* Ca4Ta2O9 in P-3c1: r2SCAN lattice thermal conductivity along the a axis at room temperature from the Boltzmann transport equation with r2SCAN 4.74 W/m·K, b-axis κ<sub>l</sub> at room temperature obtained by solving the BTE with the r²SCAN functional 4.74 W/m·K, c-axis κ<sub>lat</sub> at room temperature from first-principles Boltzmann transport (r²SCAN) 5.08 W/m·K, Λ<sub>50</sub> at room temperature (phonon BTE, r2SCAN) 43.0 nm, isotope-pure κ<sub>ph</sub> at room temperature, averaged over directions (BTE, r2SCAN) 4.90 W/m·K, four-phonon (4ph) share of scattering among the phonons responsible for heat transport at room temperature from the Peierls–Boltzmann equation in r2SCAN 4.0 %
* Mg2ZnS3 in Cc: r2SCAN+rVV10 lattice thermal conductivity along the a axis at room temperature from the Boltzmann transport equation with r2SCAN 13.42 W/m·K, b-axis κ<sub>l</sub> at room temperature obtained by solving the BTE with the r²SCAN functional 11.56 W/m·K, c-axis κ<sub>lat</sub> at room temperature from first-principles Boltzmann transport (r²SCAN) 13.57 W/m·K, Λ<sub>50</sub> at room temperature (phonon BTE, r2SCAN) 111.8 nm, isotope-pure κ<sub>ph</sub> at room temperature, averaged over directions (BTE, r2SCAN) 13.21 W/m·K, four-phonon (4ph) share of scattering among the phonons responsible for heat transport at room temperature from the Peierls–Boltzmann equation in r2SCAN 8.0 %
* In3 S6 Sc1 in R3: r2SCAN lattice thermal conductivity along the a axis at room temperature from the Boltzmann transport equation with r2SCAN 2.61 W/m·K, b-axis κ<sub>l</sub> at room temperature obtained by solving the BTE with the r²SCAN functional 2.61 W/m·K, c-axis κ<sub>lat</sub> at room temperature from first-principles Boltzmann transport (r²SCAN) 3.11 W/m·K, Λ<sub>50</sub> at room temperature (phonon BTE, r2SCAN) 56.1 nm, isotope-pure κ<sub>ph</sub> at room temperature, averaged over directions (BTE, r2SCAN) 2.78 W/m·K, four-phonon (4ph) share of scattering among the phonons responsible for heat transport at room temperature from the Peierls–Boltzmann equation in r2SCAN 6.8 %
* Cd2 P1 Sb3 Sn2 in C2: r2SCAN+rVV10 (remark: without scattering by electrons) lattice thermal conductivity along the a axis at room temperature from the Boltzmann transport equation with r2SCAN 4.37 W/m·K, b-axis κ<sub>l</sub> at room temperature obtained by solving the BTE with the r²SCAN functional 4.47 W/m·K, c-axis κ<sub>lat</sub> at room temperature from first-principles Boltzmann transport (r²SCAN) 4.32 W/m·K, isotope-pure κ<sub>ph</sub> at room temperature, averaged over directions (BTE, r2SCAN) 4.42 W/m·K, maximum directional lattice thermal conductivity at room temperature from the Boltzmann transport equation with r2SCAN 4.47 W/m·K
* chalcopyrite silver aluminum sulfide: r2SCAN lattice thermal conductivity along the a axis at room temperature from the Boltzmann transport equation with r2SCAN 1.22 W/m·K, b-axis κ<sub>l</sub> at room temperature obtained by solving the BTE with the r²SCAN functional 1.22 W/m·K, c-axis κ<sub>lat</sub> at room temperature from first-principles Boltzmann transport (r²SCAN) 1.07 W/m·K, Λ<sub>50</sub> at room temperature (phonon BTE, r2SCAN) 7.6 nm, isotope-pure κ<sub>ph</sub> at room temperature, averaged over directions (BTE, r2SCAN) 1.18 W/m·K, four-phonon (4ph) share of scattering among the phonons responsible for heat transport at room temperature from the Peierls–Boltzmann equation in r2SCAN 30.5 %
* Be1 O2 Zn1 in I-42d: r2SCAN lattice thermal conductivity along the a axis at room temperature from the Boltzmann transport equation with r2SCAN 28.16 W/m·K, b-axis κ<sub>l</sub> at room temperature obtained by solving the BTE with the r²SCAN functional 28.16 W/m·K, c-axis κ<sub>lat</sub> at room temperature from first-principles Boltzmann transport (r²SCAN) 23.44 W/m·K, Λ<sub>50</sub> at room temperature (phonon BTE, r2SCAN) 154.5 nm, isotope-pure κ<sub>ph</sub> at room temperature, averaged over directions (BTE, r2SCAN) 28.13 W/m·K, four-phonon (4ph) share of scattering among the phonons responsible for heat transport at room temperature from the Peierls–Boltzmann equation in r2SCAN 4.4 %
* Ag1 As1 In2 Te2 in I-4m2: r2SCAN (remark: without scattering by electrons) lattice thermal conductivity along the a axis at room temperature from the Boltzmann transport equation with r2SCAN 2.88 W/m·K, b-axis κ<sub>l</sub> at room temperature obtained by solving the BTE with the r²SCAN functional 2.88 W/m·K, c-axis κ<sub>lat</sub> at room temperature from first-principles Boltzmann transport (r²SCAN) 1.72 W/m·K, isotope-pure κ<sub>ph</sub> at room temperature, averaged over directions (BTE, r2SCAN) 2.50 W/m·K, maximum directional lattice thermal conductivity at room temperature from the Boltzmann transport equation with r2SCAN 2.88 W/m·K
* cubic ruthenium diselenide: r2SCAN lattice thermal conductivity along the a axis at room temperature from the Boltzmann transport equation with r2SCAN 22.23 W/m·K, b-axis κ<sub>l</sub> at room temperature obtained by solving the BTE with the r²SCAN functional 22.23 W/m·K, c-axis κ<sub>lat</sub> at room temperature from first-principles Boltzmann transport (r²SCAN) 22.23 W/m·K, Λ<sub>50</sub> at room temperature (phonon BTE, r2SCAN) 55.9 nm, isotope-pure κ<sub>ph</sub> at room temperature, averaged over directions (BTE, r2SCAN) 26.86 W/m·K, four-phonon (4ph) share of scattering among the phonons responsible for heat transport at room temperature from the Peierls–Boltzmann equation in r2SCAN 4.9 %
* wolframite-type scandium tantalate: r2SCAN lattice thermal conductivity along the a axis at room temperature from the Boltzmann transport equation with r2SCAN 9.73 W/m·K, b-axis κ<sub>l</sub> at room temperature obtained by solving the BTE with the r²SCAN functional 6.74 W/m·K, c-axis κ<sub>lat</sub> at room temperature from first-principles Boltzmann transport (r²SCAN) 11.86 W/m·K, Λ<sub>50</sub> at room temperature (phonon BTE, r2SCAN) 41.9 nm, isotope-pure κ<sub>ph</sub> at room temperature, averaged over directions (BTE, r2SCAN) 9.45 W/m·K, four-phonon (4ph) share of scattering among the phonons responsible for heat transport at room temperature from the Peierls–Boltzmann equation in r2SCAN 3.3 %
* Ba1 Mg2 S3 in Immm: r2SCAN lattice thermal conductivity along the a axis at room temperature from the Boltzmann transport equation with r2SCAN 3.19 W/m·K, b-axis κ<sub>l</sub> at room temperature obtained by solving the BTE with the r²SCAN functional 4.27 W/m·K, c-axis κ<sub>lat</sub> at room temperature from first-principles Boltzmann transport (r²SCAN) 2.71 W/m·K, Λ<sub>50</sub> at room temperature (phonon BTE, r2SCAN) 7.7 nm, isotope-pure κ<sub>ph</sub> at room temperature, averaged over directions (BTE, r2SCAN) 3.44 W/m·K, four-phonon (4ph) share of scattering among the phonons responsible for heat transport at room temperature from the Peierls–Boltzmann equation in r2SCAN 9.7 %
* Sr<sub>5</sub>V<sub>3</sub>O<sub>12</sub>Cl (strontium chlorovanadate) in P6<sub>3</sub>/m: r2SCAN lattice thermal conductivity along the a axis at room temperature from the Boltzmann transport equation with r2SCAN 0.93 W/m·K, b-axis κ<sub>l</sub> at room temperature obtained by solving the BTE with the r²SCAN functional 0.93 W/m·K, c-axis κ<sub>lat</sub> at room temperature from first-principles Boltzmann transport (r²SCAN) 1.15 W/m·K, Λ<sub>50</sub> at room temperature (phonon BTE, r2SCAN) 9.6 nm, isotope-pure κ<sub>ph</sub> at room temperature, averaged over directions (BTE, r2SCAN) 1.01 W/m·K, four-phonon (4ph) share of scattering among the phonons responsible for heat transport at room temperature from the Peierls–Boltzmann equation in r2SCAN 22.5 %
* MgAl<sub>2</sub>S<sub>4</sub> (magnesium thioaluminate) in P-3m1: r2SCAN+rVV10 lattice thermal conductivity along the a axis at room temperature from the Boltzmann transport equation with r2SCAN 26.62 W/m·K, b-axis κ<sub>l</sub> at room temperature obtained by solving the BTE with the r²SCAN functional 26.62 W/m·K, c-axis κ<sub>lat</sub> at room temperature from first-principles Boltzmann transport (r²SCAN) 3.08 W/m·K, Λ<sub>50</sub> at room temperature (phonon BTE, r2SCAN) 58.1 nm, isotope-pure κ<sub>ph</sub> at room temperature, averaged over directions (BTE, r2SCAN) 19.01 W/m·K, four-phonon (4ph) share of scattering among the phonons responsible for heat transport at room temperature from the Peierls–Boltzmann equation in r2SCAN 5.5 %
* Ag1 In1 Mg2 Se4 in Cm: r2SCAN lattice thermal conductivity along the a axis at room temperature from the Boltzmann transport equation with r2SCAN 0.95 W/m·K, b-axis κ<sub>l</sub> at room temperature obtained by solving the BTE with the r²SCAN functional 1.69 W/m·K, c-axis κ<sub>lat</sub> at room temperature from first-principles Boltzmann transport (r²SCAN) 1.18 W/m·K, Λ<sub>50</sub> at room temperature (phonon BTE, r2SCAN) 8.0 nm, isotope-pure κ<sub>ph</sub> at room temperature, averaged over directions (BTE, r2SCAN) 1.29 W/m·K, four-phonon (4ph) share of scattering among the phonons responsible for heat transport at room temperature from the Peierls–Boltzmann equation in r2SCAN 31.8 %
* low-temperature Ru<sub>2</sub>Ge<sub>3</sub>: r2SCAN lattice thermal conductivity along the a axis at room temperature from the Boltzmann transport equation with r2SCAN 2.30 W/m·K, b-axis κ<sub>l</sub> at room temperature obtained by solving the BTE with the r²SCAN functional 2.57 W/m·K, c-axis κ<sub>lat</sub> at room temperature from first-principles Boltzmann transport (r²SCAN) 3.20 W/m·K, Λ<sub>50</sub> at room temperature (phonon BTE, r2SCAN) 29.1 nm, isotope-pure κ<sub>ph</sub> at room temperature, averaged over directions (BTE, r2SCAN) 2.77 W/m·K, four-phonon (4ph) share of scattering among the phonons responsible for heat transport at room temperature from the Peierls–Boltzmann equation in r2SCAN 7.8 %
* Li<sub>2</sub>ZnGeO<sub>4</sub> (lithium zinc germanate) in Pc: r2SCAN lattice thermal conductivity along the a axis at room temperature from the Boltzmann transport equation with r2SCAN 15.22 W/m·K, b-axis κ<sub>l</sub> at room temperature obtained by solving the BTE with the r²SCAN functional 13.05 W/m·K, c-axis κ<sub>lat</sub> at room temperature from first-principles Boltzmann transport (r²SCAN) 13.18 W/m·K, Λ<sub>50</sub> at room temperature (phonon BTE, r2SCAN) 110.7 nm, isotope-pure κ<sub>ph</sub> at room temperature, averaged over directions (BTE, r2SCAN) 14.03 W/m·K, four-phonon (4ph) share of scattering among the phonons responsible for heat transport at room temperature from the Peierls–Boltzmann equation in r2SCAN 4.2 %
* La6 Mo1 O12 in R-3: r2SCAN lattice thermal conductivity along the a axis at room temperature from the Boltzmann transport equation with r2SCAN 2.81 W/m·K, b-axis κ<sub>l</sub> at room temperature obtained by solving the BTE with the r²SCAN functional 2.81 W/m·K, c-axis κ<sub>lat</sub> at room temperature from first-principles Boltzmann transport (r²SCAN) 3.69 W/m·K, Λ<sub>50</sub> at room temperature (phonon BTE, r2SCAN) 42.4 nm, isotope-pure κ<sub>ph</sub> at room temperature, averaged over directions (BTE, r2SCAN) 3.11 W/m·K, four-phonon (4ph) share of scattering among the phonons responsible for heat transport at room temperature from the Peierls–Boltzmann equation in r2SCAN 5.5 %